First-principles data

crystal, space group, case, method, remark, substitution energy [eV]
Sr3Si2Sb4, "C2/c, #15", "selenium replacing antimony (next to 1 Si), 1 out of 16", GGA-PBEsol, -, -1.19
InGaN2, P-4m2, "Pb substituting for In, under -0.5% of biaxial strain in the (001) plane (on the ordered crystal's own axes), 1 in 8", r2SCAN+rVV10, -, 2.44
K2NaCl3, P-3m1, "Hg substituting for Na, 1 in 4", revPBE, doubtful: it includes the strain energy of another functional's geometry, 3.29
Be2Ta, Fd-3m, "Mo substituting for Ta, 1 in 8", GGA-PBEsol, -, -0.48